DFT results

When Al4NiRuY2 (Amm2, no. 38) is calculated with DFT (r2SCAN), the formation energy from the elements is -0.66 eV/atom.

When Y6RuAg5 (Cmmm) is calculated with DFT (r2SCAN), the formation energy from the elements is -0.33 eV/atom.

When CoLi8N3 (C2/m, no. 12) is calculated with DFT (r2SCAN), the formation energy from the elements is -0.44 eV/atom.

We ran DFT (r2SCAN) on Hf2AgC (Cmcm) and found that its formation energy from the elements is -0.59 eV/atom.

We ran DFT (r2SCAN) on IrMnS3 (R-3, no. 148) and found that its formation energy from the elements is -0.66 eV/atom.

When Ta8O13(SO4)8 (R-3) is calculated with DFT (r2SCAN), the formation energy from the elements is -2.09 eV/atom.

We ran DFT (r2SCAN) on Co2In4Y5 (Pbam, no. 55) and found that its formation energy from the elements is -0.47 eV/atom.

When Ni2Y5Zn (I4/mcm, no. 140) is calculated with DFT (r2SCAN), the formation energy from the elements is -0.27 eV/atom.

When Sc2PdB6 (Pbam) is calculated with DFT (r2SCAN), the formation energy from the elements is -0.63 eV/atom.

We ran DFT (r2SCAN) on GaMg2Pd (P6_3/mmc, no. 194) and found that its formation energy from the elements is -0.50 eV/atom.

We ran r2SCAN+rVV10 on BaSnSeS (P63mc) and found that its formation energy from the elements is -1.35 eV/atom.

We ran DFT (r2SCAN) on CaMgZn10 (Pmmm, no. 47) and found that its formation energy from the elements is -0.15 eV/atom.

We ran DFT (r2SCAN) on AlAu4Ge3Sr2 (P-4m2, no. 115) and found that its formation energy from the elements is -0.57 eV/atom.

We ran DFT (r2SCAN) on CrSi (P4/nmm) and found that its formation energy from the elements is -0.14 eV/atom. In the lab, CrSi (P213) shows a formation enthalpy of -15 kcal/mol (298 K).

We ran DFT (r2SCAN) on CuGaNiPd (F-43m, no. 216) and found that its formation energy from the elements is -0.31 eV/atom.

We ran DFT (r2SCAN) on Ag2GaZn (Imm2, no. 44) and found that its formation energy from the elements is -0.01 eV/atom.

When Fe9HfMg2 (R-3m, no. 166) is calculated with DFT (r2SCAN), the formation energy from the elements is 0.08 eV/atom.

When Cu2Mg3Ni (Cmmm, no. 65) is calculated with DFT (r2SCAN), the formation energy from the elements is -0.06 eV/atom.

We ran DFT (r2SCAN) on CaLa4Zn (P4/mmm, no. 123) and found that its formation energy from the elements is -0.09 eV/atom.

We ran DFT (r2SCAN) on Cl5O6Si2Sm3 (C2/m, no. 12) and found that its formation energy from the elements is -3.08 eV/atom.

When ErFe4Ge2 (P4_2/mnm, no. 136) is calculated with DFT (r2SCAN), the formation energy from the elements is -0.28 eV/atom.

When S2Se3 (Cc, no. 9) is calculated with r2SCAN+rVV10, the formation energy from the elements is 0.12 eV/atom.

We ran DFT (r2SCAN) on B2C2Tb (P4/mbm, no. 127) and found that its formation energy from the elements is -0.55 eV/atom.

We ran r2SCAN+rVV10 on Cs2RbSbBr6 (P21/c) and found that its formation energy from the elements is -1.51 eV/atom.

We ran DFT (r2SCAN) on Ga2Pd3Sr3 (Pnma, no. 62) and found that its formation energy from the elements is -0.72 eV/atom.

We ran DFT (r2SCAN) on CeO12Tl2U3 (R-3m, no. 166) and found that its formation energy from the elements is -2.90 eV/atom.

When CsO4PSn (Pnma, no. 62) is calculated with DFT (r2SCAN), the formation energy from the elements is -2.17 eV/atom.

When AgBaIn2Pb (I4mm, no. 107) is calculated with DFT (r2SCAN), the formation energy from the elements is -0.46 eV/atom.

We ran r2SCAN+rVV10 on Br6NaRuTl (C2, no. 5) and found that its formation energy from the elements is -0.76 eV/atom.

When GaH3Rb (Imm2, no. 44) is calculated with DFT (r2SCAN), the formation energy from the elements is -0.25 eV/atom.

We ran DFT (r2SCAN) on Fr2CO3·3H2O (P2/c, no. 13) and found that its formation energy from the elements is -1.39 eV/atom.

We ran DFT (r2SCAN) on Ga2IrLaNi (P4/nmm, no. 129) and found that its formation energy from the elements is -0.70 eV/atom.